First-principles data

- entrance-channel complex of the gas-phase TaHCl4 + AlH3 → TaH2Cl3 + AlH2Cl exchange reaction, singlet state: PBE0-D3(BJ)//ωB97X-D3(BJ) (remark: not checked against measurements) enthalpy at 298 K relative to the separated reactants -124.8 kJ/mol
- adsorbate-free Cu(111), C atom (bonded to 2 H, C and S) of intact adsorbed HexSH, 0.67 nm⁻² coverage: r2SCAN+rVV10 bond length C-H 1.09 Å, bond length C-C 1.52 Å, bond length C-S 1.84 Å, height above the adsorbate-free surface's top heavy atom 3.5 Å
- amorphous In-Zn oxide (In:Zn = 1:3), Zn atom (bonded to 5 O; to 4 O without the defect; 3.97 Å from the defect) at an O vacancy (charge 0; the missing O was bonded to 1 In and 3 Zn; nearest metals In at 1.7 Å, Zn at 1.8 Å, Zn at 2.1 Å, Zn at 2.5 Å and In at 3.3 Å): DFT (r2SCAN) (remark: such values missed their lab check; a learned potential made the glass; it may ionize in a larger cell; the sign means little, as η is near 1) quadrupole coupling C_Q of ⁶⁷Zn 18.5 MHz, field-gradient asymmetry η 0.99
- a-In–Ga–Zn–O with cation ratio In:Ga:Zn = 1:3:2, O atom (bonded to 2 Ga and 1 Zn at 1.83 to 1.93 Å), pristine, quenched model 6: LAK on r2SCAN geometries (remark: such values missed their lab check; a learned potential made the glass) quadrupole coupling C_Q of ¹⁷O 4.98 MHz
- wz-GaN alloyed with P at an anion fraction of 8.33%, Ga48P4N44 supercell, zero stress: DFT (r2SCAN) (remark: the same calculation in r2SCAN+rVV10 missed its lab check) optical permittivity perpendicular to c 5.84, optical permittivity along c 6.12
- amorphous In-Ga-Zn oxide (In:Ga:Zn = 2:1:2), In atom (bonded to 5 O; 3.30 Å from the defect) at an O vacancy (charge 0; the missing O was bonded to 1 In, 1 Ga and 1 Zn; nearest metals Ga at 1.6 Å, In at 1.6 Å, Zn at 2.0 Å, In at 3.3 Å and Zn at 3.4 Å): HSE06 on r2SCAN geometries (remark: such values missed their lab check, which had only other elements; a learned potential made the glass) quadrupole coupling C_Q of ¹¹⁵In -219 MHz
- Al3YN4 (No. 8), gold-on-aluminum substitution, ordered compound, not a random alloy, Wyckoff site 2a, 4 × N at d_avg = 1.96 Å: G0W0@r2SCAN + r2SCAN relaxation energies (remark: spin-orbit coupling matters here, and is left out; less sure for a partly filled d or f shell; the host's gap may be too narrow; not converged with the cell's size; not checked against measurements) transition level above valence band (-1/-2) 1.58 eV
- monoclinic zirconium oxide, silicon-on-zirconium substitution paired with a silicon-on-zirconium substitution, lowest formation energy configuration for each q: DFT (r2SCAN) (remark: not checked against measurements) relaxation volume (charge +1, Fermi level at the valence band top) -7.4 Å³, relaxation volume (charge +1, Fermi level at the conduction band bottom) -7.3 Å³
- amorphous In-Ga-Zn oxide (In:Ga:Zn = 3:2:1), In atom (bonded to 6 O; 2.39 Å from the defect) at interstitial H (charge -1; as a hydroxyl; nearest metals In at 2.4 Å, Zn at 2.4 Å, In at 2.5 Å, Ga at 2.6 Å and In at 3.1 Å): LAK on r2SCAN geometries (remark: such values missed their lab check, which had only other elements; a learned potential made the glass; metals trap two of the electrons, and in HSE06 such forms are almost never as stable as charge +1) quadrupole coupling C_Q of ¹¹⁵In -219 MHz
- tantalum adatom on zinc (0001): DFT (PBEsol) (remark: the same calculation in r2SCAN+rVV10 missed its lab check on barriers) hopping diffusion barrier in the easiest direction 1.094 eV
- hydroxylated w-ZnO(10-10), 3.0 OH_t + 3.0 OH_b + 3.0 H2O per nm², C atom (in C8H24N4Ta; bonded to 3 H and N; one of 8 alike) of the adsorbed product of the step O-H* + Ta(NMe2)5 → O-Ta(NMe2)4* + HNMe2, 0.75 nm⁻² coverage: HSE06 ΔSCF on r2SCAN+rVV10 geometries (remark: not checked against measurements; the product may have lower forms) core-level C 1s binding-energy shift (relative to C bonded to 3 H and N in gaseous Ta(NMe2)5) -0.78 eV
- antipolar orthorhombic (Pbca) Hf0.5Zr0.5O2 with Al on 6.25% of the cation sites and Ta on 6.25% of the cation sites, clamped to the polar phase's (001) plane at -2% biaxial strain, in its own lowest orientation, one quasi-random Hf14Zr14Al2Ta2O64 cell: HSE06 on r2SCAN+rVV10 geometries (remark: not checked against measurements) energy relative to the polar Pca21 film -9.2 meV per formula unit
- the gas-phase protolysis CrO2Cl2 + HI → CrO2ClI + HCl: PW6B95-D3(BJ)//ωB97X-D3(BJ) (remark: the same calculation in ωB97M-V missed its lab check on transition metals' reaction enthalpies) reaction enthalpy at 298 K -15.1 kJ/mol
- amorphous Ga-Zn oxide (Ga:Zn = 1:1), Ga atom (bonded to 3 O and 1 H; to 4 O without the defect; 1.71 Å from the defect) at an O vacancy holding two H (charge +2; as one H on metal and a hydroxyl; the missing O was bonded to 2 Ga and 1 Zn; nearest metals Ga at 1.7 Å, Ga at 1.9 Å, Zn at 2.3 Å, Zn at 2.7 Å and Ga at 3.4 Å): HSE06 on r2SCAN geometries (remark: such values missed their lab check; a learned potential made the glass) quadrupole coupling C_Q of ⁷¹Ga 34.4 MHz
- a regular Si-O bond near the interface of HfO2/nitrided SiO2 on Si(001), 1.4 Å into the amorphous SiO2 from interface 2, the first interface of SiO2 with HfO2, total charge 0, reaction: Si-O + H2O → Si-OH + H-O: RPBE + transition-state theory with a kT/h prefactor (remark: one path at one site in one model; not checked against measurements) log10 of the zero-point-corrected reverse rate per second (at 125 °C) 6.6, log10 of the zero-point-corrected reverse rate per second (at 400 °C) 9.4
- clean (111) surface of gold, etch step HCl(g) → Cl (on 3 Au) + H (on 1 Au) (HCl breaking its H-Cl bond), lateral cell area of 1.16 nm²: r2SCAN+rVV10 Cl-H distance at the transition state (a bond that the reaction breaks) 2.07 Å, lower bound on the transition state's imaginary frequency 326 cm-1